First-principles data

formula  case  functional  remark  result
2H-molybdenum(IV) sulfide  H_{i}-Cl_{S} associate, 2H polytype, at the measured lattice, charge 0, atom: Mo with 1 H at 1.62 Å and 5 S at 2.38 to 2.39 Å, 1.6 Å from the defect  HSE06 ΔSCF on r2SCAN geometries  such values missed their lab check, which had only other elements  Mo 3d core-level shift (CLS) referenced to the ideal bulk crystal -0.64 eV
amorphous Al2O3 sandwiched between Mo(110) electrodes with 6.2 additional O atoms/nm²  Mo atom (bonded to 2 O at 2.06 to 2.23 Å and 7 Mo at 2.60 to 3.25 Å; 2.9 Å from the defect's centre; in the electrode's outer plane) at a Mo vacancy (0.3 Å outside the electrode's outer plane) in a stack  PBEsol ΔSCF on r2SCAN geometries  atoms' shifts narrowly missed their lab check; one small model of the interface; the stack has a lower, rebuilt form  E_B(Mo 3d, with defect) − E_B(Mo 3d, same atom without defect) -0.13 eV; initial-state part of the defect-induced Mo 3d BE shift (same atom, with vs. without the defect) -0.09 eV; final-state term of ΔE_B(Mo 3d) relative to the same atom in the defect-free model -0.04 eV